Simulation summary

[rev-vdW-DF2] atomic O on the mixed Al/Sc-terminated Al3Sc(111) surface: shortest bond from adsorbate O to surface Al = 1.84 Å, shortest bond from adsorbate O to surface Sc = 2.03 Å
[DFT-LDA] perovskite SrTiO3:La,Ga (4 La_Sr + 4 Ga_Ti per 8 f.u.), one special quasirandom structure, stress-free geometry, space group P1, pseudocubic a ≤ b ≤ c, mechanically clamped single domain at 0 K (remark: the same calculation in r2SCAN+rVV10 missed its lab check; the cell is polar, so this may be a frozen ferroelectric's response; omits the quantum motion that keeps real SrTiO3 non-polar): lowest principal static permittivity = 42.4, middle principal static permittivity = 52.7, highest principal static permittivity = 60.2
[HSE06 ΔSCF on r²SCAN+rVV10 geometries] low-cristobalite SiO2 (101) facet terminated by single silanols at 4.9/nm², O atom (in a molecule with no bond to the surface; bonded to C; accepting 2 H bonds from O) of intact adsorbed hexafluoroacetylacetone (enol), θ = 0.61 nm⁻² (remark: its lab check passed, but had no case like this): core-level O 1s binding energy (from the vacuum level of the adsorbate-free surface, calibrated to one measured line) = 538.93 eV, core-level O 1s binding-energy shift (relative to the substrate's own line) = 0.98 eV
[transition-state theory on r²SCAN+rVV10] amorphous HfO2 with 6.7 OH per nm², HfCl4 adsorbed on a full inhibitor layer of ethanol (bound by EtOH + OH* → C2H5O* + H2O; 5.9 per nm²), less one molecule per cell,, 1.19 nm² cell (remark: not checked against measurements; it binds more strongly between the inhibitors; one patch of a glass that a learned potential made; rates may be too high at low temperature; with estimated vibrations): Arrhenius activation energy of molecular desorption (250 °C) = 0.47 eV, log10 of the prefactor of molecular desorption in s⁻¹ (250 °C) = 16.5, log10 of the rate constant of molecular desorption in s⁻¹ (150 °C) = 10.9, log10 of the rate constant of molecular desorption in s⁻¹ (250 °C) = 12.0, log10 of the rate constant of molecular desorption in s⁻¹ (350 °C) = 12.7
[DFT (PBEsol)] polar orthorhombic (Pca21) ZrO2 with Ca on 3.12% of the cation sites and compensating vacancies on 1.56% of the O sites, coherently strained (001) film, -1% biaxial, disorder represented by one Zr31CaO63 quasirandom cell, single ferroelectric domain, 1-axis long, 3-axis parallel to the fluorite-referenced polarization (remark: not checked against measurements): piezoelectric constant e33 = -1.08 C/m², piezoelectric constant e31 = -0.79 C/m², piezoelectric constant e32 = -1.75 C/m², piezoelectric constant e15 = -0.10 C/m², piezoelectric constant e24 = 0.79 C/m²
[r²SCAN+rVV10] amorphous Al2O3 with 7.2 OH per nm², surface Al atom (bonded to 5 O, and to Cl of the adsorbate; 2.0 Å below the adsorbate-free surface's top heavy atom) beside the adsorbed product of the step O-H* + HfCl4 → O-HfCl3* + HCl, coverage 0.90 per nm² (remark: one small patch, and a learned potential made the glass; the surface is metastable, as it has a lower form; the product may have lower forms): shortest bond length Al-O = 1.86 Å, longest bond length Al-O = 2.06 Å, bond length Al-Cl (to the adsorbate) = 2.36 Å
[ωB97M-V//ωB97X-D3(BJ)] gas-phase dissociation Ti(iPr)Cl3⁺ → TiCl3 + iPr⁺ (remark: not checked against measurements): dissociation energy at 0 K = 0.25 eV
[HSE06-D3//r²SCAN+rVV10] atomic H adsorbed on bare Ge(111), with adatoms and rest atoms (2×2), coverage 0.60 per nm² (remark: the same calculation in r2SCAN+rVV10 missed its lab check; the gap nearly closes, so it's sensitive to the cell and method): adsorption energy (negative if bound) = -2.66 eV, adsorption energy (against half a free H2 molecule) = -0.40 eV
[HSE06 on r²SCAN geometries] InGaZnO4 in a low-density amorphous state at 5.53 g/cm³, O atom (neighbours Ga at 1.91 Å (which has 4 O), Zn at 1.99 Å (4 O), Zn at 1.99 Å (4 O), Zn at 2.07 Å (4 O); 2.94 Å from the defect) at an O vacancy (charge +1; the missing O was bonded to 1 In, 1 Ga and 1 Zn; nearest metals Ga at 1.7 Å, Zn at 1.9 Å, In at 2.3 Å, Ga at 2.8 Å and Ga at 3.3 Å) (remark: a learned potential made the glass; this form is never the stable one in HSE06): net s spin on the atom (in its PAW sphere) = 0.005 electrons, net p spin on the atom (in its PAW sphere) = 0.051 electrons
[harmonic transition-state theory on rev-vdW-DF2] reaction Mo((CH3)3CN)2(N(CH3)2)2* → Mo((CH3)3CN)2(N(CH3)2)* + N(CH3)2* on Si-terminated tetragonal MoSi2(112) (remark: this method missed its lab check on barriers; the saddle has no imaginary mode on a rigid slab; the barrier may be too low, as DFT didn't follow the whole path): log10 of the forward rate constant in s⁻¹ (200 °C) = 9.8, log10 of the forward rate constant in s⁻¹ (300 °C) = 10.4, log10 of the forward rate constant in s⁻¹ (400 °C) = 10.8, log10 of the backward rate constant in s⁻¹ (300 °C, per site at unit coverages) = -3.9, log10 of the reaction probability per collision from the gas (300 °C) = 0.0
[DFT (r2SCAN)] polar orthorhombic (Pca21) Hf0.5Zr0.5O2 with Ca on 6.25% of the cation sites and compensating vacancies on 3.12% of the O sites, (111) film at 0% biaxial strain, one quasi-random Hf15Zr15Ca2O62 cell (remark: not checked against measurements): calculated band gap (counting any defect levels) = 4.03 eV
[DFT (r2SCAN)] amorphous Ga-Zn oxide (Ga:Zn = 5:1), Ga atom (bonded to 4 O at 1.82 to 1.86 Å) (the 2nd highest in coupling of 3 such), defect-free, quenched sample 1 (remark: such values missed their lab check; a learned potential made the glass): quadrupole coupling C_Q of ⁷¹Ga = 7.5 MHz, field-gradient asymmetry η = 0.55
[B3LYP-D4/C-PCM] the intermediate in the aqueous cleavage of the Sn-O bond of Sn(OH)3-OSn(OH)2CH3 (a cluster model of a tin-oxo resist) by F⁻, 3 further explicit waters, etchant at 1 mol/L, a path on which the metal first binds the new group; at this point: with the bond whole and a new group other than water on the metal: Sn-O distance (bond to the leaving group) = 2.122 Å, Sn-F distance (new bond) = 2.036 Å, angle between the new bond and the bond to the leaving group = 168 degrees
[DFT (r2SCAN)] amorphous In-Ga-Zn oxide (In:Ga:Zn = 1:4:1), Ga atom (bonded to 4 O; 3.89 Å from the defect) at interstitial H (charge -1; as H on metal; nearest metals Ga at 1.6 Å, Ga at 1.7 Å, Ga at 2.9 Å, Ga at 3.1 Å and Ga at 3.2 Å) (remark: not checked against measurements; a learned potential made the glass; usually not the lowest form at this charge; without the cell's charged background, about 0.2 eV higher per unit of positive charge; with the core hole its sign may differ): initial-state Ga 1s binding-energy shift (relative to its element's mean in the defect-free film) = 0.23 eV, initial-state Ga 1s binding-energy shift (relative to the same atom without the defect) = 0.03 eV
[ωB97M-V//ωB97X-D3(BJ)] H-loss channel forming SnCl2⁻ in DEA to gaseous SnHCl2 (remark: not checked against measurements): thermochemical threshold energy at 0 K = -0.55 eV
[RPBE//rev-vdW-DF2] Pt(111) with adsorbed CH2C(O)O (remark: the same calculation in rev-vdW-DF2 missed its lab check): formation energy (against CH4(g), H2O(g) and H2(g)) = 4.44 eV
[r²SCAN+rVV10] bare Si(100) in the p(2×2) buckled-dimer reconstruction, GeH4 adsorbed, 1.18 nm² supercell: molecular adsorption energy (negative if bound) = -0.48 eV
[PBE0-D3(BJ)//ωB97X-D3(BJ)] gas-phase dissociative electron attachment e⁻ + SnCl3(acac) → SnCl2(acac)⁻ + Cl, acac: acetylacetonato (remark: not checked against measurements): thermochemical threshold energy at 0 K = 0.13 eV
[DFT (r2SCAN)] Ga2O3 in the amorphous phase, Ga atom (bonded to 4 O; to 5 O without the defect; 2.18 Å from the defect) at interstitial H (charge -1; as a hydroxyl; nearest metals Ga at 2.2 Å, Ga at 2.7 Å, Ga at 3.0 Å, Ga at 3.2 Å and Ga at 3.3 Å) (remark: such values missed their lab check; a learned potential made the glass; metals trap two of the electrons, and in HSE06 such forms are almost never as stable as charge +1; includes a lasting rearrangement of the glass): quadrupole coupling C_Q of ⁷¹Ga = 20.2 MHz, field-gradient asymmetry η = 0.83
[PBEsol on r²SCAN+rVV10 geometries] unsupported 6-cation-layer Hf0.5Zr0.5O2 (101) slab cleaved from the tetragonal P42/nmc phase, indexed on a 3.6 × 3.6 × 5.2 Å cell, Hf and Zr in alternate planes, bare, doped with 1 Sr for Hf and 1 O vacancy per 45 Å² cell, dopants in the outermost cation layer (remark: not checked against measurements; the doped film is only metastable): solution energy (taking up rock-salt SrO and giving off monoclinic HfO2) = -1.874 eV per Sr, change on doping in the vacuum-level step (face near the dopants minus far face) = -0.31 eV
[PBEsol ΔSCF on r²SCAN geometries] 4H-SiC, C vacancy (V_C), 4H polytype, charge -2, on the C site with 4 Si at 1.89 Å, atom: Si with 3 C at 1.90 to 1.97 Å and 1 Si at 2.46 Å, 1.9 Å from the defect (remark: such values missed their lab check; the frozen core may make Si's shifts 10 to 20% too large): core-level Si 2p binding-energy shift (relative to the same site in the perfect crystal) = -1.59 eV, core-level Si 2p binding-energy shift (relative to the mean over Si's sites in the perfect crystal) = -1.57 eV
[ωB97M-V//ωB97X-D3(BJ)] gas-phase reaction RuO4 + Si(NH2)(OSiH3)3 → RuO3(NHSi(OSiH3)3)(OH), second reactant: a molecular model of an amino group on oxide; surface modeled: silicon oxynitride (remark: spin-contaminated): Eckart tunneling factor at the highest transition state (100 °C) = 3.6, Eckart tunneling factor at the highest transition state (200 °C) = 2.2, Eckart tunneling factor at the highest transition state (300 °C) = 1.7, Eckart tunneling factor at the highest transition state (400 °C) = 1.5
[RPBE//rev-vdW-DF2] the reaction CH3CH2CH2CH3* → CH3CH2CH2CH2* + H* on Rh(111) (remark: the reactant is unbound in this method, so this means little): activation barrier from the adsorbed reactant = 0.84 eV
[r²SCAN ΔSCF] TiN(001)/m-HfO2(010)/TiN(001) stack with 3.7 extra O atoms per nm², O atom (bonded to 2 Hf at 1.98 to 2.00 Å and 1 La at 2.21 Å; bonded to the added La; 2.4 Å into the monoclinic HfO2(010) from the electrode's outer plane) at La on Ti's site (0.5 Å outside the electrode's outer plane) in a stack (remark: atoms' shifts narrowly missed their lab check; one small model of the interface): core-level O 1s binding-energy shift (relative to the same atom without the defect) = 0.02 eV